r²SCAN gives ThSeF₂ (space group Pmmn) (at the lattice parameters of ThSF₂) a polycrystalline transverse sound velocity of 2.540 km s⁻¹ and a θ_D from elastic constants of 334.9 K. MACE-MPA-0+D3(BJ) (machine-learned potential) gives ordered CuBS₀.₅Se₁.₅ (space group C2) (C2 ordered phase, 42% dissimilar pairs) a polycrystalline transverse sound velocity of 2.609 km s⁻¹ and a θ_D from elastic constants of 344.5 K. PET-OMat-S (machine-learned potential) gives ordered Hf₀.₅Zr₁.₅MoSi₂ (space group Imma) a polycrystalline transverse sound velocity of 3.833 km s⁻¹ and a θ_D from elastic constants of 490.6 K. PET-OMat-S (machine-learned potential) predicts that CoIrF₆ (space group P3) has a polycrystalline transverse sound velocity of 2.083 km s⁻¹ and a θ_D from elastic constants of 290.7 K.